Simulation summary

When lanthanum ditelluride (P4/nmm) is calculated with r²SCAN + spin-orbit coupling (remark: The undoped crystal's own electrons and holes change the coefficient by 10 μV/K or more up to 10²⁰ per cm³ at 300 K, up to 10²¹ at 600 K and up to 10²¹ at 900 K, and the second set's often at heavier doping and lower temperature too. Those values hang on the overlap, and on giving electrons and holes the same relaxation time. r2SCAN can close a real gap), the intrinsic Seebeck coefficient at room temperature is 1 μV K⁻¹, the intrinsic Seebeck coefficient at 600 K is 2 μV K⁻¹ and the intrinsic Seebeck coefficient at 900 K is 3 μV K⁻¹. We ran DFT-r2SCAN on Mg3Mn4S8 (C2/m) (remark: has imaginary modes) and found that its softest phonon mode frequency (negative if unstable) is -73 cm^-1 and its highest phonon frequency ω_max is 346 cm^-1. We ran r²SCAN+rVV10 on Gd2TeS2 (P-3m1) and found that its one-dimensional r.m.s. amplitude of vibration of gadolinium atoms at 298 K is 0.093 angstrom, its one-dimensional r.m.s. amplitude of vibration of tellurium atoms at 298 K is 0.095 angstrom and its one-dimensional r.m.s. amplitude of vibration of sulfur atoms at 298 K is 0.094 angstrom. We ran DFT-r2SCAN on rutile-type ruthenium oxide (remark: may be too low, without LO-TO splitting) and found that its highest phonon frequency ω_max is 707 cm^-1.